Zn3HfS5 in Pmn21 by r2SCAN+rVV10 -> magnetic moment 0.00 μB/atom
Ba3Pb4Ge2 in P-3m1 by r2SCAN meta-GGA -> magnetic moment 0.00 μB/atom
Pd13As2 in P-1 by r2SCAN meta-GGA -> magnetic moment 0.00 μB/atom
TiTa3N6 in P21/c by r2SCAN meta-GGA -> magnetic moment 0.00 μB/atom
Cs6GaSb3 in P21/m by r2SCAN+rVV10 -> magnetic moment 0.00 μB/atom
LaNdMn2As2Te2 in P21/m by r2SCAN+rVV10 (remark: 4f moments left out) -> magnetic moment 0.00 μB/atom
Li4InO2 in R-3m by r2SCAN+rVV10 -> magnetic moment 0.00 μB/atom
PtGaAlO5 in Pnnm by r2SCAN meta-GGA -> magnetic moment 0.00 μB/atom
Fe4ZnAl5 in P4/m by r2SCAN meta-GGA (remark: the magnetic order is undecided) -> magnetic moment 0.00 μB/atom
Sb2SiSe5 in P21/c by HSE06+D3 -> magnetic moment 0.00 μB/atom
Sr3ZrO5 in P-6m2 by r2SCAN meta-GGA -> magnetic moment 0.00 μB/atom
Mg3ScN3 in P1 by r2SCAN meta-GGA -> magnetic moment 0.00 μB/atom
VCuSi2 in Pmma by r2SCAN meta-GGA -> magnetic moment 0.00 μB/atom
La2PdSiO6 in I4mm by r2SCAN meta-GGA -> magnetic moment 0.00 μB/atom
Zn2BeO3 in P63mc by r2SCAN meta-GGA -> magnetic moment 0.00 μB/atom
B22C7 in P1 by r2SCAN meta-GGA -> magnetic moment 0.00 μB/atom